Calculated properties

Q: What does r2SCAN give for an O atom (bonded to 1 In and 3 Zn; 3.96 Å from the defect) at interstitial H (charge -1; as a hydroxyl; nearest metals Ga at 2.5 Å, In at 2.7 Å, Ga at 2.8 Å, In at 3.0 Å and Zn at 3.1 Å) in amorphous In-Ga-Zn oxide (In:Ga:Zn = 1:1:2) (remark: such values missed their lab check; a learned potential made the glass; the structure isn't a minimum in HSE06; metals trap two of the electrons, and in HSE06 such forms are almost never as stable as charge +1; includes a lasting rearrangement of the glass)?
A: The NQCC C_Q for ¹⁷O is 0.81 MHz and the EFG tensor asymmetry is 0.16.

Task: estimate the PBEsol at r2SCAN's lattice result for a vacancy of O next to interstitial H in MgO (Fm-3m) (charge +1, Oh symmetry, local vibrational mode: the only one, 3-fold degenerate) (remark: the H fills the vacancy).
Answer: vibrational frequency in the harmonic approximation 980 1/cm

Task: estimate the PBEsol result for wz-AlN:Sc (50 at.% of cations) with Sc in unbroken [0001] columns (single-domain configuration, supercell of Al24Sc24N48, σ_ij = 0 for all components) (remark: functionals disagree widely).
Answer: piezoelectric modulus e33 4.60 C m⁻²

Task: estimate the rev-vdW-DF2 result for O out-diffusion at the Ru(10-10) surface (oxygen at 1.4 atoms/nm², resurfacing from the most favorable site at most 2.15 Å deep to the most favorable surface site).
Answer: overall activation energy (no ZPE) 0.11 eV, ZPE-corrected barrier minus uncorrected barrier -0.02 eV and attempt frequency at 300 °C 7.8e+12 s⁻¹

Task: estimate the RPBE//rev-vdW-DF2 result for H–I bond scission of HI* to H* + I* over the Al/Ni termination of NiAl(110) (remark: no saddle, as the path falls straight to the products).
Answer: E_max(proposed path) − E(adsorbed reactant) 0.03 eV and maximum energy along the proposed reaction path, relative to the gas-phase reactant 0.07 eV

Q: What does r2SCAN give for an H atom (of a hydroxyl; nearest O at 0.990 and 1.81 Å; its O has Ga at 1.94 Å (which has 4 O), Zn at 2.07 Å (4 O), Zn at 2.44 Å (5 O)) at interstitial H (charge -1; as a hydroxyl; nearest metals Ga at 2.4 Å, Ga at 2.5 Å, Zn at 2.5 Å, Zn at 3.2 Å and In at 3.4 Å) in a-InGaZnO4 at a low density of 4.75 g/cm³ (remark: such values missed their lab check, which had only other elements; a learned potential made the glass; metals trap two of the electrons, and in HSE06 such forms are almost never as stable as charge +1; includes a lasting rearrangement of the glass)?
A: The ²H quadrupole coupling constant C_Q is 0.223 MHz and the EFG tensor asymmetry is 0.04.

Q: What does RPBE//rev-vdW-DF2 give for the surface dissociation step Al(C2H5)Cl2* + * → Al(C2H5)Cl* + Cl* on Al/Sc-terminated Al3Sc(111) (remark: this method puts whole depositions too far uphill)?
A: The reaction energy at infinite separation of the adsorbed species is -0.26 eV.

Q: What does r2SCAN give for the Cl_O defect in a-In-Ga-O (In/Ga = 1/2) (Ga–O bond distances of 1.86, 1.87 and 2.06 Å at this oxygen site before the defect is introduced) (remark: a learned potential made the glass; not checked against measurements; one site in one model; in a larger cell the conduction band may take its electrons; includes a lasting rearrangement of the glass)?
A: The charge-state transition level (-1/+1) under the CBM is -0.96 eV.